r2SCAN+rVV10 run on α-cristobalite SiO2(101) with a single-silanol density of 4.9 nm⁻², band of the O-H stretch of hydrogen-bonded OH bonded to Si (one mode per cell) at the reacting site after the step In-O-H* + HfCl4 → In-O-HfCl3* + HCl (earlier: InMe3 binds at O-H and loses Me as CH4, then H2O replaces the grafted group's Me with OH, releasing CH4 (twice)), computational cell 1.6 nm² in area (remark: such values missed their lab check in r2SCAN+rVV10; the product may have lower forms) finished: harmonic vibrational frequency = 3249 cm⁻¹, harmonic vibrational frequency upon H-to-D isotopic substitution = 2374 cm⁻¹
PBEsol ΔSCF on r2SCAN+rVV10 geometries run on Al2O3 (amorphous, 7.2 surface OH per nm²), surface Al atom (bonded to 4 O; 3.0 Å below the adsorbate-free surface's top heavy atom) beside reacted Zr(NEtMe)4 (turned into C12H33N4Zr (with H from the slab, on O)), θ = 0.45 nm⁻² (remark: its lab check passed, but had no case like this; one small patch, and a learned potential made the glass; the surface is metastable, as it has a lower form; its calibration, in a metal, may not carry over; other products may be lower) finished: E_B(Al 2p3/2) (adsorbate-free surface E_vac = 0, calibrated to one experimental line) = 79.07 eV
r2SCAN ΔSCF on HSE06 geometries run on amorphous ZrO2/amorphous Al2O3 heterostructure, O atom (bonded to 4 Zr at 2.08 to 2.36 Å; 2.3 Å from the defect's centre; 5.9 Å into the amorphous ZrO2 from the interface) at an O vacancy (charge 0; 5.6 Å into the amorphous ZrO2 from the interface) in a stack (remark: atoms' shifts narrowly missed their lab check; one small model of the interface) finished: O 1s binding energy shift relative to the average inside the defect-free amorphous ZrO2 = 0.49 eV
DD-PBE0 on HSE06 geometries run on monoclinic ZrO2, H_i-Al_Zr pair, charge -1, spin 1/2, about C1 symmetry, nucleus: Zr with 7 O at 2.07 to 2.32 Å, 3.32 Å from the atom with the most spin (remark: not checked against measurements; this charge is never the stable one) finished: ⁹¹Zr quadrupole coupling constant C_Q = -24.5 MHz
r2SCAN meta-GGA run on diffusion of the pair of substitutional Al and a vacancy on Ti sites along the Σ11 (113)[1-10] symmetric tilt grain boundary in rock-salt TiN (remark: not checked against measurements) finished: migration barrier along [33-2] = 3.06 eV
B3LYP-D4/C-PCM with no outer waters run on aqueous [Cd(C3H2O4)(OH)(H2O)3]⁻, distorted trigonal bipyramidal, singlet, ligand bound by 1 carboxyl O; ligand, in any protonation state: malonate finished: distance from the Cd center to the coordinated carboxyl oxygen = 2.260 angstrom, Cd–O(hydroxo) bond length = 2.112 angstrom, minimum Cd–O(H2O) bond distance = 2.360 angstrom, Cd–H2O bond length (max) = 2.438 angstrom
r2SCAN meta-GGA run on N_i migration along the (011) twin boundary of C54-phase TiSi2, cell setting with a < b < c (remark: not checked against measurements) finished: migration barrier along [100] = 1.08 eV, migration barrier along [01-1] = 0.97 eV, migration barrier along the easiest direction, referenced to bulk = 0.04 eV, migration barrier in the easiest direction minus the bulk's, plus the segregation energy = -0.27 eV
ωB97M-V//ωB97X-D3(BJ) run on gaseous AcOnBu, name: butyl acetate (remark: the ion is at best metastable) finished: proportion of O 2p character in the extra electron's orbital at the fragmented anion geometry = 70 %, proportion of C 2p character in the extra electron's orbital at the fragmented anion geometry = 25 %, root-mean-square radius of the orbital occupied by the excess electron in the dissociated anion = 2.1 angstrom
HISS run on H interstitial near the Al2O3–Ge(001) interface, 2.2 Å into the Ge from interface 2, the lower (001) face of Ge against Al2O3, bonded to 1 O at charge +1, bonded to 1 Ge at charge -1 (remark: one site in one model; its depth differs with its charge; the same calculation in HSE06 missed its lab check) finished: effective U for charge state 0 = -1.41 eV
r2SCAN with HSE06 band edges run on paratellurite (TeO2), point defect Ag_i (remark: a lower state may be missing; less sure for a partly filled d or f shell; the host's gap may be too narrow) finished: (+2/+1) CTL above the VBM = 0.80 eV, (+2/+1) CTL below the CBM = 3.37 eV, (+1/-1) CTL above the VBM = 2.71 eV, (+1/-1) CTL below the CBM = 1.46 eV
LAK on r2SCAN geometries run on low-density amorphous structure of InGaZnO4 at 4.75 grams per cubic centimetre, O atom (bonded to 2 In, 1 Ga and 1 Zn; 2.59 Å from the defect) at an O vacancy with one H 4.1 Å away (charge +1; as H on metal; the missing O was bonded to 2 Ga and 1 Zn; the metals nearest to the vacant site are Zn at 2.0 Å, Ga at 2.5 Å, Ga at 3.3 Å, In at 3.6 Å and In at 3.7 Å) (remark: such values missed their lab check; a learned potential made the glass; includes a lasting rearrangement of the glass) finished: C_Q(¹⁷O) = 3.97 MHz
HSE06 at r2SCAN's lattice run on c-In2O3, Si_In-Al_In pair, charge +1, C1 symmetry, local vibrational mode: the 2nd highest of 8 found about its light atoms, mainly a stretch of O-Si (remark: its lab check passed, but had no case like this; the structure may be metastable in r2SCAN; the defect has a further local mode, which wasn't calculated) finished: harmonic frequency = 787 cm⁻¹
transition-state theory with Eckart tunneling on PW6B95-D3(BJ)//ωB97X-D3(BJ) run on vapor-phase ligand metathesis of RuOF4 with SiH2Cl2 giving RuH(O)F3 and SiHCl2F (remark: not checked against measurements) finished: log₁₀[k_∞(100 °C)/(cm³ molec⁻¹ s⁻¹)] = -21.0, log₁₀[k_∞(200 °C)/(cm³ molec⁻¹ s⁻¹)] = -19.7, log₁₀[k_∞(300 °C)/(cm³ molec⁻¹ s⁻¹)] = -18.8, log₁₀[k_∞(400 °C)/(cm³ molec⁻¹ s⁻¹)] = -18.2
r2SCAN with semicore states run on amorphous InGaZnO_x (In/Ga/Zn molar ratio 1/4/1), Ga atom (bonded to 5 O at 1.82 to 2.09 Å), defect-free, melt-quenched sample 4 (remark: such values missed their lab check; a learned potential made the glass) finished: NQCC C_Q for Ga-71 = 20.4 MHz
r2SCAN meta-GGA run on RhSi [Pnma], point defect Br_i, most stable configuration, Br on the site of a displaced Si atom, 6 Rh and 4 Si neighboring Br, host Si left off lattice positions (remark: rough, from a coarse k-mesh) finished: relaxation volume = 24.7 Å3
r2SCAN+rVV10//rev-vdW-DF2 run on H transfer to the surface (Si3H8* → SiH3SiHSiH3* + H*) on the Si-terminated (112) slab of tetragonal MoSi2 with a preadsorbed Cl layer of 8.1 atoms nm⁻², slab area 1.24 × 10⁻¹⁴ cm² per cell (remark: the same calculation in rev-vdW-DF2 missed its lab check on clean surfaces' barriers; the layer has a lower arrangement that the search missed; the surface itself rearranges; the layer rearranges into a higher form than its reference, and a lower one may exist; may include a further rebuilding of the surface) finished: transition-state energy referenced to the vapour-phase reactant = 1.53 eV, ΔΔE_TS (covered − clean, each vs. gas phase) = 1.73 eV
r2SCAN ΔSCF on r2SCAN+rVV10 geometries run on (001)-oriented monoclinic HfO2 after surface hydroxylation (7.6 × 10¹⁴ OH/cm² in bridging sites), F atom (bonded to B, and to Hf of the surface) of intact adsorbed BF3, θ = 0.95 nm⁻² (remark: its lab check passed, but had no case like this) finished: E_B(F 1s) (adsorbate-free surface E_vac = 0, calibrated to one experimental line) = 691.33 eV
r2SCAN+rVV10 run on the 180° domain wall on (11-20) in wurtzite Zn0.750Be0.250O, the armchair inversion boundary, one random arrangement of 240 sites finished: mean Zn bond length in the bulk-like region of a domain = 1.957 angstrom, mean Be bond length in the bulk-like region of a domain = 1.702 angstrom, ⟨d(Zn)⟩ at the DW = 1.954 angstrom, ⟨d(Be)⟩ at the DW = 1.692 angstrom
r2SCAN on HSE06 geometries run on 3C-SiC, point defect Au_Si, 3C polytype, charge +1, spin 1, about C1 symmetry, nucleus: C with 3 Si at 1.86 to 1.87 Å and 1 Au at 2.12 Å, with the most spin (remark: the ground state is unsure; in a test radical the isotropic part was over 25% off the all-electron value) finished: A_iso(¹³C) = 30.6 MHz, axial component b of the carbon-13 hyperfine tensor (A∥ = a + 2b) = 17.2 MHz
rev-vdW-DF2 run on OH on Al/Rh-terminated RhAl(110) with 8.9 preadsorbed O atoms/nm², slab area 1.01 × 10⁻¹⁴ cm² per cell (remark: this method missed its lab check on clean surfaces; the surface itself rearranges; may include a further rebuilding of the surface) finished: formation energy referenced to gas-phase H2O and H2 = -0.99 eV, adsorption energy penalty vs. the clean surface (positive = weaker binding) = -0.31 eV
PBEsol ΔSCF on r2SCAN geometries run on (001)-oriented monoclinic HfO2 between (001)-oriented Ti3AlC electrodes, Al atom (bonded to 1 O at 1.86 Å and 7 Ti at 2.79 to 3.07 Å; bonded to the added O; in the electrode's outer plane) at interstitial O (1.9 Å into the monoclinic HfO2(001) from the electrode's outer plane) in a stack (remark: atoms' shifts narrowly missed their lab check; one small model of the interface; the stack's own moments are left out; the frozen core made Al's shifts 12% off in test molecules) finished: Al 2p XPS chemical shift from the mean line of the electrode interior in the defect-free stack = 0.76 eV, initial-state component of the Al 2p binding-energy shift, referenced to the average peak position inside the electrode in the defect-free structure = 0.69 eV, final-state contribution to the Al 2p core-level shift relative to the mean line inside the electrode without the defect = 0.07 eV
rev-vdW-DF2 run on clean Ta(110), ordered monolayer of the carboxylic acid C13H10O2 (R-COOH → RCOO* + ½ H2, R = biphenyl-4-yl), 5.21 molecules/nm², 2 per cell (remark: this kind of calculation missed its lab check; such tilts were far too large; a carboxylate has bent over, and binds through its carbon too) finished: mean polar angle of the tail axes w.r.t. the surface normal = 8 degrees
r2SCAN+rVV10 run on Bi/Sc co-doped CaTiO3 perovskite (2 Bi replacing Ca and 2 Sc replacing Ti per 8 f.u.), P1, one SQS, σ_ij = 0 (remark: not checked against measurements) finished: O contribution to the valence band maximum = 0.80, Bi contribution to the valence band maximum = 0.17, proportion of the conduction band edge derived from titanium states = 0.92, proportion of the conduction band edge derived from oxygen states = 0.06
rev-vdW-DF2 on r2SCAN+rVV10 geometries run on a-Nb2O5, reaction Nb-O + HF → Nb-F + H-O of one molecule with one Nb-O bond, one typical bond, r = 2 Å, θ(Nb–O–Nb) = 163°, nearest neighbors of attacked Nb: 6 O, of leaving O: 2 Nb (remark: not checked against measurements; a learned potential made the glass; other bonds change too; the search is unsure in glasses with a metal) finished: initial-state energy (molecule next to the bond) referenced to the free gas and the bare glass = -0.74 eV
G0W0@ωB97X-D3(BJ)//ωB97X-D3(BJ) run on gaseous SnMeBr2, name: dibromo(methyl)tin (remark: not checked against measurements) finished: binding energy of occupied level 7 counted down from the HOMO, degenerate levels counted once = 11.7 eV, binding energy of occupied level 8 counted down from the HOMO, degenerate levels counted once = 11.9 eV, binding energy of occupied level 9 counted down from the HOMO, degenerate levels counted once = 12.1 eV, binding energy of occupied level 10 counted down from the HOMO, degenerate levels counted once = 12.2 eV, binding energy of occupied level 11 counted down from the HOMO, degenerate levels counted once = 15.0 eV, binding energy of occupied level 12 counted down from the HOMO, degenerate levels counted once = 15.4 eV
r2SCAN on HSE06 geometries run on ZnO, Li_Zn-Ag_Zn pair, charge 0, spin 1, about Cs symmetry, nucleus: Zn with 4 O at 1.92 to 2.01 Å, 3.34 Å from the atom with the most spin, mean of 2 alike (remark: the sign means little, as η is near 1) finished: zinc-67 nuclear quadrupole coupling constant (NQCC) = -12.1 MHz
PBEsol on HSE06 geometries run on MgO [Fm-3m], Ga on Mg's site next to a vacancy of O, charge 0, spin 1/2, about C4v symmetry, nucleus: Ga with 5 O at 2.23 to 2.34 Å, part of the defect and with the most spin (remark: the isotropic part lacks core polarization) finished: ⁶⁹Ga isotropic hyperfine coupling = 4920 MHz, ⁶⁹Ga anisotropic hyperfine parameter b (A∥ = a + 2b) = 0.04 MHz
HSE06 ΔSCF on r2SCAN geometries run on amorphous InGaZnO_x (In/Ga/Zn molar ratio 4/2/3), O atom (neighbours Ga at 1.86 Å (which has 4 O), Zn at 1.92 Å (4 O), Zn at 2.05 Å (5 O); 2.64 Å from the defect) at an O vacancy with one H 2.7 Å away (charge -1; as H on metal; the missing O was bonded to 1 In, 1 Ga and 1 Zn; the metals nearest to the vacant site are Zn at 1.8 Å, In at 1.8 Å, In at 2.8 Å, In at 2.9 Å and Ga at 3.1 Å) (remark: not checked against measurements; a learned potential made the glass; metals trap two of the electrons, and in HSE06 such forms are almost never as stable as charge +1; without the cell's charged background, about 0.2 eV higher per unit of positive charge) finished: O 1s chemical shift in binding energy, referenced to the average of all O sites in the defect-free film = -0.40 eV
HSE06 ΔSCF on r2SCAN geometries run on 2H-WS2 [P63/mmc], H_i-Mo_W pair, 2H polytype, at the measured lattice, charge +1, atom: Mo with 6 S at 2.40 Å, part of the defect (remark: such values missed their lab check, which had only other elements) finished: ΔE_B(Mo 3d) relative to Mo_W (q = 0) = 0.44 eV
HSE06 hybrid DFT run on near-interfacial B atom occupying one Si site in a stack of SiO2 on the polar planes of 4H-SiC, SiO2 on carbon-face (000-1) 4H-SiC, site in the SiC 1.5 Å away from interface 2, with 4 nearest-neighbour C (remark: one site in one model; this method missed its lab check) finished: effective U for charge state 0 = 0.26 eV
B3LYP-D4/C-PCM run on second transition state in the aqueous cleavage of the Si-C bond of SiF3-CH2F (a cluster model of a low-k film, as made or after a plasma) by F⁻, 3 further explicit waters, etchant at 1 mol/L, associative path; at this point: Si-O forms finished: Si-C bond distance (bond to the leaving group) = 1.905 angstrom, magnitude of the imaginary wavenumber = 69 cm⁻¹, d(Si–O) of the forming bond = 2.787 angstrom, ∠(incoming group···central atom–leaving group) = 77 degrees
HSE06 hybrid DFT run on hafnon (HfSiO4), point defect C_Hf (remark: the carriers may be the host's own; a charge may not be stable; the host's gap may be too narrow) finished: (+4/+2) CTL above the VBM = 0.49 eV, (+4/+2) CTL below the CBM = 6.75 eV